{"formula": "PbGeO4", "sg": "I41md", "xc": "PBEsol", "remark": "doubtful: the cell and its end members may not have kept one structure", "ΔH_mix relative to PbO2 (P42/mnm) and GeO2 (P42/mnm) [meV/atom]": 92.90}
{"formula": "PbGe3O8", "sg": "Immm", "xc": "r²SCAN", "remark": "doubtful: it includes the strain energy of another functional's geometry", "ΔH_mix relative to PbO2 (P42/mnm) and GeO2 (P42/mnm) [meV/atom]": 97.29}